free-standing (211) slab of antipolar orthorhombic (Pbca) HfO₂ with 5 cation layers, indices based on a 10.0 × 5.2 × 5.0 Å unit cell, +3% in-plane biaxial strain, no adsorbates
functional: one-shot HSE06 on r2SCAN+rVV10 orbitals and geometries
remark: this method missed its lab check; the k-mesh can miss a band edge
bulk-referenced ionization potential on the side with the higher vacuum level: 8.23 eV
bulk-based ionization potential (IP) of the surface with lower E_vac: 7.53 eV